First-principles data

compound, case, theory, remark, energy relative to the polar Pca21 film [meV per formula unit]
polar orthorhombic HfO₂ with Ce substituting for 6.25% of the cations, "epitaxially strained to the (001) plane of the polar phase at +2% biaxial strain, in its own lowest-energy orientation, single Hf₃₀Ce₂O₆₄ SQS", HSE06 on r2SCAN+rVV10 geometries, not checked against measurements, -10.7
polar orthorhombic Hf₀.₅Zr₀.₅O₂ with Ge substituting for 6.25% of the cations, "epitaxially strained to the (111) plane of the polar phase at +2% biaxial strain, in its own lowest-energy orientation, single Hf₁₅Zr₁₅Ge₂O₆₄ SQS", r2SCAN+rVV10, not checked against measurements, 0.0
t-Hf₀.₅Zr₀.₅O₂:Sc (P42/nmc) with 6.25% Sc on the cation sublattice and 1.56% charge-compensating V_O on the O sublattice, "epitaxially strained to the (001) plane of the polar phase at -1% biaxial strain, in its own lowest-energy orientation, single Hf₁₅Zr₁₅Sc₂O₆₃ SQS", PBEsol, the same calculation in r2SCAN+rVV10 missed its lab check, 32.0
tetragonal (P42/nmc) HfO2 with uncompensated vacancies on 1.56% of the O sites, "clamped to the polar phase's (111) plane at 0% biaxial strain, in its own lowest orientation, Hf32O63 cell", LDA, the same calculation in r2SCAN+rVV10 missed its lab check, 67.0